DFT results

PBEsol on HSE06 geometries predicts that interstitial Si in beta-Si3N4 (P63/m) (charge +3, spin 1/2, about Cs symmetry, nucleus: Si with 4 N at 1.64 to 1.81 Å and 2 Si at 2.44 to 2.46 Å, part of the defect, 2.46 Å from the atom with the most spin) (remark: the isotropic part lacks core polarization) has an isotropic hyperfine constant a(²⁹Si) of -5.86 MHz and a ²⁹Si dipolar hyperfine coupling T (A∥ = a_iso + 2T) of 0.27 MHz.

RPBE gives the (334)[1-10] symmetric tilt grain boundary in C11b WSi2 (remark: not checked against measurements) a work of separation (W_sep) of 2.70 J m-2.

RPBE//rev-vdW-DF2 gives the reaction Al(CH3)(Cp)* → Al(CH3)* + (Cp)* on Al-terminated γ-TiAl(110) a reaction barrier measured from the adsorbed reactant of 0.28 eV.

rev-vdW-DF2 gives gaseous In(CH2tBu)(acac)(Me) (CH2tBu has SMILES CC(C)(C)[CH2-]) (from the crystal with space group P21/c, 4 formula units per primitive cell) a net dipole moment of 1.58 D, a d_avg(In–O) of 2.201 Å and a d_avg(In–C) of 2.169 Å.

r2SCAN predicts that an O atom (bonded to 1 In and 2 Ga; 3.32 Å from the defect) at interstitial H (charge -1; as H on metal; nearest metals Ga at 1.6 Å, Zn at 2.0 Å, Ga at 2.6 Å, Ga at 2.9 Å and Ga at 3.0 Å) in a-InGaZnO (In:Ga:Zn = 1:3:2) (remark: not checked against measurements; a learned potential made the glass; usually not the lowest form at this charge; without the cell's charged background, about 0.2 eV higher per unit of positive charge; with the core hole its sign may differ) has an initial-state ΔBE(O 1s) vs. the O mean in the defect-free film of -0.06 eV and an O 1s binding energy shift in the initial-state approximation, relative to the same atom without the defect of -0.06 eV.

r2SCAN gives polar orthorhombic Hf₀.₅Zr₀.₅O₂ (space group 29) with cation-site Nd at 18.8% and compensating O vacancies on 4.69% of the O sublattice (stress-free, one quasi-random Hf13Zr13Nd6O61 cell, single domain, axis 1 the long one and 3 along the polarization as counted from fluorite) (remark: not checked against measurements; the polar phase is strongly distorted) an elastic modulus C11 of 314 GPa, an elastic modulus C22 of 365 GPa, an elastic modulus C33 of 362 GPa, an elastic modulus C23 of 122 GPa, an elastic modulus C13 of 101 GPa and an elastic modulus C12 of 118 GPa.

r2SCAN+rVV10 gives silver (100) surface, bare before adsorption, with 9.0 × 10¹⁴ Br atoms/cm² adsorbed (1.33 nm² cell) (remark: a rebuilt layer, which a real surface needn't reach; this method missed its lab check on level shifts) a surface work function of 6.15 eV and a work function change upon surface modification of 1.87 eV.

r2SCAN gives a metal with a share of the trapped electrons at an O vacancy holding one H (charge -1; with two electrons trapped on metals) in a-InGaZnO (In:Ga:Zn = 3:1:1) (remark: such values missed their lab check, which had only other elements; a learned potential made the glass; most sites may ionize in a larger cell; some sites include a lasting rearrangement of the glass; most sites are probably less stable than at charge +1) a site-averaged magnitude of C_Q for ¹¹⁵In (10 sites with In in that position) of 248 MHz, a ¹¹⁵In quadrupole coupling e²qQ/h (C_Q), smallest magnitude among 10 sites occupied by In of 170 MHz, a maximum magnitude of the ¹¹⁵In quadrupolar coupling constant C_Q over 10 In sites of 326 MHz and a 1σ spread in the magnitude of C_Q(¹¹⁵In) across 10 In sites of 49 MHz.

HSE06 on r2SCAN+rVV10 geometries predicts that GaN, layered hexagonal, buckling suppressed by constraint, cation-site dopants Zn (12.5%) and Si (12.5%) (stress-free, one quasi-random Ga36Zn6Si6N48 cell) (remark: not checked against measurements) has a total energy relative to the wurtzite structure of 465.5 meV per formula unit.

transition-state theory on rev-vdW-DF2//r2SCAN+rVV10 gives the reaction CF3C2H4SH → C3H4F3S* + H* (by S-H scission) on Mo(110) (clean surface) (1.12 nm² cell, gas at 10 Pa) (remark: this method missed its lab check on sticking probabilities) a log10 of the net rate per site in s⁻¹ at 150 °C, for this reaction in the absence of competing ones of 4.4, a log10 of the net rate per site in s⁻¹ at 250 °C, for this reaction in the absence of competing ones of 4.3, a log10 of the net rate per site in s⁻¹ at 350 °C, for this reaction in the absence of competing ones of 4.3 and a log10 of the net rate per site in s⁻¹ at 450 °C, for this reaction in the absence of competing ones of 4.2.

ωB97X-D3(BJ) predicts that gaseous GaBr3(thf)⁻ (doublet, in loosely held pieces, anion of: tribromo(tetrahydrofuran)gallium) has a zero-point energy of 3.294 eV.

scalar-relativistic PBE0 predicts that an isolated pair of neutral B and Y atoms (lowest electronic state found, spin-unrestricted) (remark: unlike r2SCAN's) has a number of spin-up minus spin-down electrons with the atoms 1.8 Å apart of 4.

transition-state theory on r2SCAN+rVV10 gives the reaction Hf(NMe2)4 → C8H23HfN4* + H* (by C-H scission; Hf(NMe2)4 = tetrakis(dimethylamido)hafnium) at a full inhibitor layer of bis(dimethylamino)dimethylsilane (bound by SiMe2(NMe2)2 → SiC6H17N2* + ½ H2; 1.2 per nm²) on Pt(111) (clean surface) (1.67 nm² cell, gas at 10 Pa) (remark: not checked against measurements; an unconfirmed saddle; other bonds change too; with estimated vibrations) an activation energy of the reaction from the adsorbed state, from the local Arrhenius slope at 250 °C of 0.65 eV, a log₁₀ of the Arrhenius prefactor for the surface reaction starting from the adsorbed state, in s⁻¹, at 250 °C of 13.1, a log10 of the forward rate constant from the adsorbed state (s⁻¹) at 250 °C of 6.9, a log10 of the reverse rate constant in s⁻¹ at 250 °C of 4.3 and a log10 of the reaction probability per surface collision at 250 °C of -0.4.

PBE0-D3(BJ)//ωB97X-D3(BJ) predicts that the product adduct in the gas-phase ligand-exchange reaction of SiHCl₃ with Al(C₂H₅)₃ to give SiHCl₂CH₂CH₃ and Al(C₂H₅)₂Cl (singlet) (remark: not checked against measurements) has a ΔH(298 K) relative to separated reactants of -149.3 kJ mol⁻¹.

r2SCAN predicts that an O atom (bonded to 1 In and 2 Ga; 2.85 Å from the defect) at an O vacancy holding two H (charge +2; as one H on metal and a hydroxyl; the missing O was bonded to 2 Ga and 2 Zn; nearest metals Ga at 1.8 Å, Ga at 1.9 Å, Zn at 2.6 Å, Zn at 3.4 Å and Zn at 3.6 Å) in low-density a-InGaZnO₄ model with ρ = 5.24 g·cm⁻³ (remark: not checked against measurements; a learned potential made the glass; includes a lasting rearrangement of the glass; without the cell's charged background, about 0.2 eV higher per unit of positive charge; with the core hole its sign may differ) has an initial-state ΔBE(O 1s) vs. the O mean in the defect-free film of 0.34 eV and an O 1s binding energy shift in the initial-state approximation, relative to the same atom without the defect of -0.13 eV.

r2SCAN-D4//ωB97X-D3(BJ) gives the gas-phase dissociative ionization e⁻ + MoMe → Mo⁺ + CH3 + 2 e⁻ (remark: not checked against measurements) a thermochemical onset at 0 K of 9.42 eV.